First-principles data

| Compound | Symmetry | System | Method | Result |
|---|---|---|---|---|
| niobium monoarsenide (NbAs) | I41md, #109 | substitutional Ti on the Nb site, 1 in every 18 substituted | MACE-MPA-0 (machine-learned potential) | substitution energy E_sub -0.41 eV |
| CoFeNiPd | Pm, #6 | - | DFT-PBEsol | average distance d_avg from Pd to the 12 nearest atoms 2.608 Å |
| Al2AsP (110) | Pmn21, #31 | 3.4 Å thin film | HSE06@PBE | calculated direct band gap 3.480 eV |
| B2Te5 (100) | I4/m, #87 | 7.6 Å thin film | revPBE | E_vac − E_CBM 3.91 eV |